Simulation summary

a free-standing (101) film of 8 cation layers cut from polar orthorhombic (Pca21) Hf0.5Zr0.5O2, polar axis c, Hf and Zr in alternate planes, in-plane lattice relaxed, with areas as cut, with 1 × (OH⁻ added on the positive face and H⁺ added on the negative face) per 37 Å² cell by r2SCAN+rVV10 (remark: not checked against measurements) => bulk-referenced out-of-plane strain between cation planes 7 and 8 (labeled from the face with positive bound polarization charge) -9.2 %
isolated slab with 8 metal-atom layers built from bulk ferroelectric Pca21 HfO2 in the (011) orientation, polar axis c, with 2 × (OH⁻ added on the positive face and H⁺ added on the negative face) per 37 Å² cell by r2SCAN+rVV10 (remark: not checked against measurements; it may have no barrier to the lower form; only metastable) => bulk-referenced out-of-plane strain between cation planes 7 and 8 (labeled from the face with positive bound polarization charge) -4.7 %
freestanding (-101)-oriented monoclinic ZrO2 (P21/c) thin film with a thickness of 8 cation layers, with 3 NH3 taken up on each face per 35 Å² cell by r2SCAN+rVV10 (remark: not checked against measurements; some molecules are loosely bound and turn easily; sensitive to the arrangement of H) => relative change in interlayer spacing from the bulk value for cation layers 7 and 8 (layer 1 at the face with the higher vacuum level) -2.5 %